First-principles data

compound, space group, system, functional, remark, result
Sr7GeN6, "Pbcn, no. 60", "Li substitutional on Sr (Li_Sr), site 8d at 0.04 0.24 0.52", r²SCAN with HSE06 band edges, further charges may be stable, trap level E_t − E_v (-/0) 0.48 eV; trap depth E_c − E_t (-/0) 1.68 eV
La9Al3O2(0001) surface, "P-3m1, no. 164", terminated by La3Al over O, DFT (r2SCAN), -, displacement of surface lanthanum atoms away from the middle of the slab 0.04 Å; displacement of surface aluminum atoms away from the middle of the slab -0.22 Å
Ti0.897Zr0.103S2, P-3m1, random alloy, hybrid DFT (HSE06), -, theoretical min. direct gap 1.28 eV; theoretical band-gap bowing -0.26 eV
Hf2RhAl3(0001) surface, "R-3m, no. 166", terminated by Hf over Rh, DFT (r2SCAN), -, workfunction 3.91 eV
CoRuF6(01-12) surface, "R-3, no. 148", "terminated by half a layer of F over 2 F, CoRu, 2 F, 2 F and 2 F, from the bulk band edges", r²SCAN+U, -, E_vac − E_CBM 6.64 eV
c-Zr3N4, I-43d, "(100) surface, ending in half a plane of Zr over 2 N, from the bulk band edges", hybrid DFT (HSE06), -, valence band maximum below the vacuum level 3.73 eV
Pb2(SO4)F2, C2/c, "interstitial H, in the growth that favours it most", r²SCAN with HSE06 band edges, -, defect formation energy of the +1 charge state for E_F at the valence band edge -1.31 eV; defect formation energy of the -1 charge state for E_F at the valence band edge 5.04 eV
RbIn2TaBr8, "P2/m, no. 10", -, r²SCAN+rVV10, -, V/N 34.1 Å³ per atom
rutile (TiO2), -, H interstitial (H_i), hybrid DFT (HSE06), sensitive to the host's soft mode, spin magnetic moment in the +1 charge state 0 Bohr magnetons; spin magnetic moment in the 0 charge state 1 Bohr magnetons
diamond cubic Si, -, complex formed by a substitutional Pt atom and a substitutional Ga atom (Pt_Si–Ga_Si), hybrid DFT (HSE06), -, spin magnetic moment in the +1 charge state 0 Bohr magnetons; spin magnetic moment in the 0 charge state 1 Bohr magnetons
theta-Al2O3, -, "Ti substitutional on Al (Ti_Al), site 4i at 0.34 0 0.18", r²SCAN with HSE06 band edges, -, unpaired-spin count for q = +1 0.00; unpaired-spin count for q = 0 1; unpaired-spin count for q = -1 2
MgTa2O6, "P4_2/mnm, no. 136", "vacant O site (Va_O), site 8j at 0.3 0.3 0.32, in the growth that favours it most", r²SCAN with HSE06 band edges, further charges may be stable, defect formation energy with E_F halfway between the VBM and CBM -0.69 eV
ScPtZn, "Cmcm, no. 63", Ru at infinite dilution, DFT (r2SCAN), it replaces Pt, dissolution energy at saturation 0.32 eV; ΔV on adding the solute -1.7 Å³ per solute atom
SrIrGe, "P4/nmm, no. 129", -, r²SCAN+rVV10, -, V/N 23.9 Å³ per atom
perovskite CaZrS3, -, "Ca self-interstitial (Ca_i), in the growth that favours it most", r²SCAN with HSE06 band edges, further charges may be stable, defect formation energy with E_F halfway between the VBM and CBM 1.44 eV
Ho2Pd2In(201) surface, "P4/mbm, no. 127", terminated by Pd over Ho, DFT (r2SCAN), -, workfunction 3.62 eV